Calculated properties

Task: estimate the LAK on r2SCAN geometries result for a Zn atom (bonded to 5 O at 1.98 to 2.46 Å) in amorphous In-Zn oxide (In:Zn = 1:3) (defect-free, quenched sample 1) (remark: such values missed their lab check; a learned potential made the glass).
Answer: ⁶⁷Zn quadrupole coupling C_Q (eQV_zz/h) 10.3 MHz

Task: estimate the HSE06 on r2SCAN geometries result for a Zn atom (bonded to 4 O; 3.48 Å from the defect) at an O vacancy holding one H (charge +1; as H on metal; the missing O was bonded to 1 In, 1 Ga and 2 Zn; nearest metals Ga at 1.8 Å, Zn at 2.0 Å, In at 2.1 Å, Zn at 2.7 Å and Zn at 3.0 Å) in In-Ga-Zn oxide (amorphous, 5:1:6 metal atomic ratio) (remark: such values missed their lab check; a learned potential made the glass).
Answer: ⁶⁷Zn quadrupole coupling C_Q (eQV_zz/h) 21.4 MHz

Q: What does LAK on r2SCAN geometries give for a Zn atom (bonded to 4 O; 2.51 Å from the defect) at interstitial H (charge -1; as a hydroxyl; nearest metals Zn at 2.4 Å, Zn at 2.5 Å, In at 2.6 Å, Zn at 3.0 Å and Ga at 3.4 Å) in glassy InGaZnO<sub>4</sub> (remark: such values missed their lab check; a learned potential made the glass; metals trap two of the electrons, and in HSE06 such forms are almost never as stable as charge +1)?
A: The ⁶⁷Zn quadrupole coupling C_Q (eQV_zz/h) is 32.3 MHz.

Q: What does HSE06 on r2SCAN geometries give for a Zn atom (bonded to 4 O; 3.47 Å from the defect) at interstitial H (charge +1; as a hydroxyl; nearest metals Zn at 2.3 Å, Zn at 2.4 Å, Zn at 2.4 Å, Zn at 2.6 Å and Zn at 2.7 Å) in In-Ga-Zn oxide (amorphous, 1:1:4 metal atomic ratio) (remark: such values missed their lab check; a learned potential made the glass; includes a lasting rearrangement of the glass)?
A: The ⁶⁷Zn quadrupole coupling C_Q (eQV_zz/h) is -10.6 MHz.

Q: What does HSE06 on r2SCAN geometries give for a Zn atom (bonded to 4 O at 1.96 to 2.00 Å) in a-GaZnO (Ga:Zn = 1:5) (defect-free, melt-quenched sample 2) (remark: such values missed their lab check; a learned potential made the glass)?
A: The ⁶⁷Zn quadrupole coupling C_Q (eQV_zz/h) is -16.5 MHz.

Task: estimate the HSE06 on r2SCAN geometries result for a Zn atom (bonded to 5 O; 3.31 Å from the defect) at an O vacancy (charge +2; the missing O was bonded to 1 In and 3 Ga; nearest metals Ga at 2.2 Å, In at 2.3 Å, Ga at 2.5 Å, Ga at 2.6 Å and Ga at 3.0 Å) in In-Ga-Zn oxide (amorphous, 1:3:2 metal atomic ratio) (remark: such values missed their lab check; a learned potential made the glass).
Answer: ⁶⁷Zn quadrupole coupling C_Q (eQV_zz/h) -19.0 MHz

Task: estimate the r²SCAN result for a Zn atom (bonded to 4 O; 3.33 Å from the defect) at an O vacancy (charge +2; the missing O was bonded to 1 In, 1 Ga and 2 Zn; nearest metals Zn at 1.7 Å, In at 2.3 Å, Ga at 2.5 Å, Zn at 3.1 Å and Zn at 3.3 Å) in amorphous In-Ga-Zn oxide (In:Ga:Zn = 1:1:2) (remark: such values missed their lab check; a learned potential made the glass; includes a lasting rearrangement of the glass).
Answer: ⁶⁷Zn quadrupole coupling C_Q (eQV_zz/h) -33.3 MHz and asymmetry parameter η of the electric field gradient tensor 0.46

Q: What does LAK on r2SCAN geometries give for a Zn atom (bonded to 4 O; 3.72 Å from the defect) at interstitial H (charge -1; as a hydroxyl; nearest metals Zn at 2.5 Å, Zn at 2.5 Å, In at 2.5 Å, Zn at 2.6 Å and Zn at 2.8 Å) in a-InZnO (In:Zn = 1:2) (remark: such values missed their lab check; a learned potential made the glass; metals trap two of the electrons, and in HSE06 such forms are almost never as stable as charge +1)?
A: The ⁶⁷Zn quadrupole coupling C_Q (eQV_zz/h) is 13.1 MHz.